Computed values

formula & symmetry & theory & Debye temperature from elastic constants [K] \\
\hline
ordered AlAs$_{0.5}$Sb$_{0.5}$ & Pmc2$_1$ & PET-MAD-S 1.6 (machine-learned potential) & 320.7 \\
V$_2$Fe$_3$Pt$_3$ & C222 & MACE-MPA-0 (machine-learned potential) & 384.0 \\
Nb$_4$Pt & Fmmm & PBEsol & 301.1 \\
Sc$_3$Te & Cmcm & r²SCAN & 332.7 \\
NaLiBeGeSe$_4$ & I-4 & PBEsol & 220.1 \\
NaCu$_3$ZrTe$_2$S$_2$ & Cmm2 & HSE06 & 201.1 \\
Sc$_4$In$_4$Te$_3$Se$_5$ & Cm & MACE-MPA-0 (machine-learned potential) & 192.0 \\
WPt2Ge3 & Pmc21 & PBEsol & 330.4 \\
LaYNiCu & Amm2 & PBEsol & 204.0 \\
Co$_2$Pt$_6$Cu$_5$Ni$_3$ & C2 & MACE-MPA-0 (machine-learned potential) & 316.1 \\
TiNbCo2Cu & Pmc21 & r²SCAN & 411.1 \\
BaSrTiRuO$_6$ & F-43m & SevenNet-0 (machine-learned potential) & 489.0 \\
RbCuH$_2$ & Fd-3m & PBEsol & 322.7 \\
Mg2Cr2O7 & C2/m & PBEsol & 573.5 \\
ZrIr$_2$In & I4/mmm & PBEsol & 331.7 \\
WCr$_5$ & P-1 & PBEsol & 511.6 \\
Cs$_2$GeBr$_4$ClI & I4mm & PET-OMat-S (machine-learned potential) & 94.19 \\
ordered AlP$_{0.6}$As$_{0.4}$ & C2 & PET-MAD-S 1.6 (machine-learned potential) & 463.4 \\
ordered ZrSe$_{1.75}$S$_{0.25}$ & R3m & PBEsol & 242.7 \\
PdAu2Sn4 & C2/m & PBEsol & 193.0 \\
NaLi$_2$AgI$_4$ & I-42m & PBEsol & 97.70 \\
Mg2TeS & Cm & r²SCAN & 250.6 \\
K$_2$Cd$_2$SSe$_2$ & C2/m & PBEsol & 153.6 \\
BaPdNiZn & R3m & PBEsol & 226.4 \\
BaSrUNiO6 & F-43m & PBEsol & 371.7 \\
W$_2$Mo$_{13}$ & P-1 & PBEsol & 448.6 \\
Mg$_6$Y$_6$PdPtAg$_2$Al$_2$ & P-6 & SevenNet-0 (machine-learned potential) & 197.1 \\
RbMgSb & P4/nmm & LDA & 200.0 \\
AgAu$_5$In$_4$Sb$_4$ & P-1 & SevenNet-l3i5 (machine-learned potential) & 114.2 \\
ordered Sn$_{0.6}$Si$_{0.4}$ & Imma & PET-OMAD-S (machine-learned potential) & 229.6 \\
Y$_4$InSe$_2$S & I4/mmm & PET-MAD-S 1.6 (machine-learned potential) & 285.3 \\
Al$_3$GaP$_3$Sb & Amm2 & HSE06 & 433.6 \\